Calculated properties

[rev-vdW-DF2//r²SCAN+rVV10] Hf(NMe2)4 adsorbed on bare GaN(10-10), coverage 0.55 per nm², intact (remark: not checked against measurements): adsorption energy (negative if bound) = -4.11 eV
[transition-state theory on HSE06-D3(BJ)//r²SCAN+rVV10] α-cristobalite SiO2(101) with a single-silanol density of 4.9 nm⁻², reaction O-H* + TiI4 → O-TiI3* + HI (first ligand exchange), 1.63 nm² cell (remark: r2SCAN+rVV10 missed its lab check on barriers): log10 of the rate of crossing the barrier in s⁻¹ (from the gas at 1 Torr, per free site, 100 °C) = 3.8, log10 of the rate of crossing the barrier in s⁻¹ (from the gas at 1 Torr, per free site, 200 °C) = 2.8, log10 of the rate of crossing the barrier in s⁻¹ (from the gas at 1 Torr, per free site, 300 °C) = 2.1, log10 of the rate of crossing the barrier in s⁻¹ (from the gas at 1 Torr, per free site, 400 °C) = 1.7, log10 of the rate constant of crossing the barrier in s⁻¹ (from the adsorbed state, 100 °C) = 4.3, log10 of the rate constant of crossing the barrier in s⁻¹ (from the adsorbed state, 200 °C) = 6.0
[r²SCAN+rVV10 on rescaled rev-vdW-DF2 geometries] F-substituted C54-TiSi2(111) (Si-terminated, one Si → F, site depth 0.6 Å), axes a < b < c, F relaxes off the site (remark: the same calculation in rev-vdW-DF2 missed its lab check on pure metals; the clean surface is partly reconstructed): substitution energy (F taken from gaseous HF minus ½ H2, Si returned to solid Si) = -0.68 eV, segregation energy (from the like site 4.4 Å deep, negative if this site is favored) = -2.52 eV
[ωB97M-V//r²SCAN+rVV10] fluorinated bixbyite Y2O3(111), with 3.1 F per nm², reaction Y(CH3)2* + F* + CH4(g) → Y(CH3)3* + HF(g) at a top Y atom (originally bonded to 3 O and 3 F), 1.94 nm² cell (remark: not checked against measurements; a state may be metastable): reaction energy of the ligand's uptake = 3.05 eV
[PBE0-D4//rev-vdW-DF2] sublimation 1/2 Zr2(thd)2(OiPr)6(s) → ZrC20H40O5(g), molecular crystal, space group P-1, 1 formula unit per primitive cell, an ordered model of a disordered crystal (remark: the same calculation in rev-vdW-DF2 missed its lab check on differences between like compounds): static sublimation energy (no vibrations) = 163.4 kJ/mol, sublimation enthalpy at 298 K = 159.2 kJ/mol
[r²SCAN+rVV10] fully strained (unrelaxed in-plane) epitaxial Rh layer on Pt(100), 1 monolayer: work function = 5.09 eV, shortest distance from the first layer to substrate Pt = 2.68 Å, Bader charge per atom of the first layer = 0.09 e, magnitude of the top layer's Hirshfeld spin moment per atom = 1.16 μB, top layer's d-band centre relative to the Fermi level = -1.70 eV
[DD-PBE0 on HSE06 geometries] Si-I, N_i center, charge 0, spin 1/2, about Cs symmetry, nucleus: Si with 4 Si at 2.29 to 2.36 Å, 2.29 Å from the atom with the most spin, mean of 2 alike (remark: the isotropic part lacks core polarization): isotropic ²⁹Si hyperfine coupling a = -13.6 MHz, axial ²⁹Si hyperfine coupling b (A∥ = a + 2b) = -1.48 MHz
[ωB97M-V//ωB97X-D3(BJ)] gaseous CoOI⁺, rearranged, cation of: iodooxocobalt: ground-state spin multiplicity = 4
[HISS] Si dangling bond (backed by three O) with added OH near the interface of SiO2 on the polar faces of 4H-SiC, 4.6 Å into the amorphous SiO2 from interface 1, the Si face, (0001), of 4H-SiC against SiO2 (remark: one site in one model; shallow levels aren't counted; a lower structure may be missing): stable charge across the gap of 4H-SiC = 0.00 e
[TASK] an O vacancy with added S near the interface of amorphous Al2O3 on amorphous InGaZnO4, 0.6 Å into the amorphous Al2O3 from interface 1 (remark: one site in one model; includes a wider rearrangement of the stack; its depth differs with its charge; the same calculation in HSE06 missed its lab check): transition level above valence band of amorphous InGaZnO4 (+4/+2) = 0.79 eV
[r²SCAN on r²SCAN+rVV10 geometries] AlN(10-10) fully covered with Al-OH and N-H groups (one OH per top Al, one H per top N), surface O atom (bonded to Al, and to Si of the adsorbate; level with the adsorbate-free surface's top heavy atom) beside reacted SiCl4 (split into Cl3Si (on O) and Cl (with no bond to the surface)), coverage 1.08 per nm² (remark: the surface is metastable, as it has a lower form; other products may be lower): Bader charge of O (ground state) = -1.62 e, Bader charge of O (with the core hole, counting its charge) = -0.92 e
[ωB97M(2)//PBE0-D3(BJ)] the gas-phase reaction GeF4 + H2O → GeF3(OH) + HF (remark: not checked against measurements): reaction enthalpy at 298 K = 11.9 kJ/mol
[rev-vdW-DF2] PF adsorbed on Ni-terminated δ-Ni2Si(100) (axes b < a < c): net Bader charge on the adsorbate = -0.18 e, work function change on adsorption (one adsorbate per 1.05 nm²) = 0.33 eV, highest harmonic wavenumber of the adsorbate = 701 cm-1
[PBE0-D3(BJ) on r²SCAN+rVV10 geometries] sp²-bonded a-BN, reaction B-N + HF → B-F + H-N of one molecule with one B-N bond, at one 1.46 Å bond picked for a low transition state, with the attacked B bonded to 3 N, and the leaving N to 3 B at angles of 95° and 139° to the bond (remark: the glass is a bond-switching model): theoretical gap of the cell at Γ (before the molecule comes) = 4.21 eV, theoretical gap of the cell at Γ (with the molecule beside it, before it reacts) = 4.32 eV, theoretical gap of the cell at Γ (in the product) = 4.51 eV
[r2SCAN] C at the coincidence boundary between Ir (111) and TiN (001), most stable interstitial site, one solute atom per 1.02 nm², matched at 16:11 surface cells, rotated by 4.3°, TiN strained by 3.6% and 0.3% (remark: not checked against measurements; an idealized interface, with no sites tried inside the TiN): segregation energy from an interstitial site in bulk Ir (negative if bound) = -2.31 eV
[r²SCAN with a full core hole] amorphous In-Zn oxide (In:Zn = 1:3), O atom (neighbours Zn at 1.89 Å (which has 4 O), Zn at 2.02 Å (4 O), In at 2.10 Å (6 O), Zn at 2.14 Å (4 O)), defect-free, quenched sample 1, 1 eV broadening, energy scale calibrated to ZnO's measured peak (remark: such values missed their lab check; a learned potential made the glass): onset of the O K-edge absorption (where the cross-section reaches 0.25 Mb) = 532.14 eV, centroid of the O K-edge absorption (over 528 to 548 eV) = 538.58 eV, peak energy of the O K-edge absorption (1st of 3 peaks) = 534.0 eV, peak energy of the O K-edge absorption (2nd of 3 peaks) = 537.8 eV, peak energy of the O K-edge absorption (3rd of 3 peaks) = 546.5 eV